First-principles data

pristine C54 TiSi₂(001), surface Ti atom (bonded to 8 Si, and to O of the adsorbate; 0.2 Å above the adsorbate-free surface's top heavy atom) beside intact adsorbed MoOCl4, surface coverage 0.64 nm⁻² / r2SCAN on r2SCAN+rVV10 geometries (remark: the thin slab distorts; the surface is metastable, as it has a lower form; partly dissociated, with a bond stretched by over 18%; at best metastable, as a reacted form is lower) / Q_Bader of Ti (ground state): 1.53 e / atoms-in-molecules (AIM) charge on Ti with the core vacancy present and its charge counted: 1.14 e / Ti atomic spin moment (ground state): 0.00 μ_B / m_spin at the Ti site (core hole present): 1.27 μ_B
anatase TiO₂(001) hydroxylated to 4.7 terminal OH groups/nm², surface Ti atom (bonded to 4 O, and to 2 N of the adsorbate; 1.4 Å below the adsorbate-free surface's top heavy atom) beside the adsorbed product of the step OH* + N2H4 → NHNH2* + H2O, surface coverage 0.78 nm⁻² / r2SCAN on r2SCAN+rVV10 geometries (remark: the real surface's full reconstruction is left out; the product may have lower forms) / Q_Bader of Ti (ground state): 2.19 e / atoms-in-molecules (AIM) charge on Ti with the core vacancy present and its charge counted: 1.98 e